Calculated properties

* L12 CrPt3: DFT-r2SCAN intraband plasma frequency 3.91 eV, Fermi velocity vF (rms) 2.60 ×10⁵ m/s, interconnect figure of merit ρλ 9.76 ×10⁻¹⁶ Ω m²
* Mg17IrZn11 (Cm): DFT-r2SCAN intraband plasma frequency 4.00 eV, Fermi velocity vF (rms) 6.15 ×10⁵ m/s, interconnect figure of merit ρλ 19.9 ×10⁻¹⁶ Ω m², smallest principal plasma frequency 3.90 eV, maximum Drude plasma frequency 4.15 eV, ρλ product along the best axis 18.3 ×10⁻¹⁶ Ω m²
* Na2ScPaS4 (P2/m): DFT-r2SCAN intraband plasma frequency 1.15 eV, Fermi velocity vF (rms) 1.70 ×10⁵ m/s, interconnect figure of merit ρλ 64.3 ×10⁻¹⁶ Ω m², smallest principal plasma frequency 0.17 eV, maximum Drude plasma frequency 1.58 eV, ρλ product along the best axis 36.8 ×10⁻¹⁶ Ω m²
* Ag2CrO2 (P-3m1): r2SCAN+U intraband plasma frequency 3.85 eV, Fermi velocity vF (rms) 4.80 ×10⁵ m/s, interconnect figure of merit ρλ 22.3 ×10⁻¹⁶ Ω m², smallest principal plasma frequency 2.17 eV, maximum Drude plasma frequency 4.45 eV, ρλ product along the best axis 20.6 ×10⁻¹⁶ Ω m²